Within DFT-r2SCAN, K<sub>3</sub>PtO<sub>4</sub>(101) surface in Pnnm, orthorhombic (remark: perhaps lowered by a distortion) is found to have a surface energy of 0.3 J/m2. BaHgSe<sub>2</sub>(011) surface in Pmc2<sub>1</sub>, orthorhombic was studied in r2SCAN+rVV10, where its surface energy equals 0.6 J/m2. Zr<sub>3</sub>Re<sub>2</sub>OsSi<sub>2</sub>B(011) surface in Amm2, orthorhombic was studied in DFT-r2SCAN, where its surface energy equals 2.7 J/m2. The (11-2) surface of Al2SiO5 in C2/c was studied in DFT-r2SCAN, where its surface energy equals 1.6 J/m2. GdAl(140) surface in Pbcm, orthorhombic was studied in DFT-r2SCAN, where its surface energy equals 1.2 J/m2. Within r2SCAN+rVV10, In<sub>2</sub>Ga<sub>3</sub>Sb<sub>3</sub>As<sub>2</sub>(010) surface in Imm2, orthorhombic is found to have a surface energy of 0.7 J/m2. Ni<sub>2</sub>Ga<sub>3</sub>Sb(01-12) surface in R3m, rhombohedral (ISPIN = 1) was studied in DFT-r2SCAN, where its surface energy equals 1.0 J/m2. The (0001) face of WTa2CsS6 in P63/mcm was studied in DFT-r2SCAN, where its surface energy equals 0.2 J/m2. Within DFT-r2SCAN, CuBe<sub>3</sub>AlO<sub>5</sub>(11-20) surface in R3m, rhombohedral is found to have a surface energy of 1.5 J/m2. Within r2SCAN+D4, Si<sub>3</sub>SbAs<sub>2</sub>(20-1) surface in C2/m, monoclinic is found to have a surface energy of 0.1 J/m2. Within DFT-r2SCAN, ordered In<sub>0.5</sub>Al<sub>0.5</sub>As(100) surface in P-4m2, tetragonal is found to have a surface energy of 0.7 J/m2. The (02-21) surface of Ni2Ga2Al in P-3m1 (no spin) was studied in DFT-PBEsol, where its surface energy equals 1.8 J/m2. Within r2SCAN+rVV10, Mg<sub>7</sub>MoInSn<sub>7</sub>Sb<sub>16</sub>(-112) surface in P1, triclinic is found to have a surface energy of 0.6 J/m2. Within DFT-r2SCAN, Mg<sub>3</sub>Se<sub>2</sub>S(20-21) surface in P6<sub>3</sub>/mmc, hexagonal is found to have a surface energy of 0.7 J/m2. NaY<sub>2</sub>S<sub>3</sub>(0001) surface in P-3m1, trigonal (alternative slab cut) was studied in DFT-PBEsol, where its surface energy equals 0.7 J/m2. BaRu<sub>2</sub>Al<sub>9</sub>(10-10) surface in P6/mmm, hexagonal was studied in DFT-r2SCAN, where its surface energy equals 1.3 J/m2. Within DFT-r2SCAN, Fe<sub>5</sub>GeSi<sub>2</sub>(111) surface in Cmcm, orthorhombic is found to have a surface energy of 1.7 J/m2. Pt<sub>2</sub>GaO<sub>6</sub>(100) surface in P4<sub>2</sub>/mnm, tetragonal was studied in DFT-r2SCAN, where its surface energy equals 1.9 J/m2. Ba<sub>3</sub>Zr<sub>2</sub>O<sub>6</sub>(101) surface in I4/mmm, tetragonal was studied in DFT-r2SCAN, where its surface energy equals 0.8 J/m2. The (20-21) surface of Nb2WC3 in P-62m was studied in DFT-r2SCAN, where its surface energy equals 2.7 J/m2. Within r2SCAN+rVV10, the (211) surface of PdP4F12 in I-43m is found to have a surface energy of 0.1 J/m2. Within DFT-r2SCAN, the (101) surface of BaLaAu3 in Cmcm is found to have a surface energy of 0.7 J/m2. Within r2SCAN+D4, the (201) surface of BiGeSe2I in C2/m (another cut) (remark: may be polar) is found to have a surface energy of 0.4 J/m2. Within DFT-r2SCAN, TiW<sub>4</sub>C<sub>5</sub>(10-11) surface in P-6m2, hexagonal is found to have a surface energy of 3.6 J/m2. epsilon-bismuth sesquioxide(100) surface was studied in DFT-r2SCAN, where its surface energy equals 0.2 J/m2. Within r2SCAN+rVV10, the (101) surface of C3S2 in Cmce is found to have a surface energy of 0.1 J/m2. Within DFT-r2SCAN, NbGaAlGe(001) surface in I-4m2, tetragonal is found to have a surface energy of 0.8 J/m2. Within DFT-r2SCAN, Li<sub>4</sub>La<sub>2</sub>BeSiO<sub>8</sub>(101) surface in P-42m, tetragonal is found to have a surface energy of 0.9 J/m2. Within DFT-r2SCAN, Nb<sub>5</sub>WOs<sub>2</sub>(211) surface in P-4m2, tetragonal is found to have a surface energy of 3.0 J/m2. The (11-1) surface of Eu2HoTaO6 in P21/c was studied in DFT-r2SCAN (remark: may be polar), where its surface energy equals 1.2 J/m2. Y<sub>3</sub>Ge<sub>2</sub>(01-15) surface in R-3, rhombohedral was studied in DFT-PBEsol, where its surface energy equals 1.2 J/m2. BaMg<sub>2</sub>Al<sub>2</sub>N<sub>4</sub>(110) surface in P4/m, tetragonal was studied in DFT-r2SCAN, where its surface energy equals 1.2 J/m2.